Calculated properties

Task: estimate the MS0 result for a neutral zinc vacancy defect (VZn) (site 6 of 7) in MgZn7S7Te in #1 (32-atom cell, μ_i = μ_i(pure element)) (remark: doubtful: it includes the strain energy of another functional's geometry).
Answer: defect formation energy 3.7 eV

Task: estimate the SOGGA result for WFe2Ni in #119.
Answer: DOS near E_F (about ±0.2 eV) 0.714 states/eV per atom, mean magnitude of the group velocity on the Fermi surface 3.344 10⁵ m/s, spin polarization ratio near the Fermi energy -21.52 % and maximum spin magnetic moment on a single atom 1.997 μB

Task: estimate the HSE06 result for the (10-10) V2W7 surface in #164 (3.8 Å slab).
Answer: computed energy gap 0.0 eV

Task: estimate the r2SCAN+SOC result for Zr2PdPtIn4 in #123.
Answer: DOS near E_F (about ±0.4 eV) 0.424 states/eV per atom